compound  space group  system  theory  ionization potential (IP) [eV]
1T-Sc2CCl2  P-3m1  sheet, 2 layers  HSEsol  6.43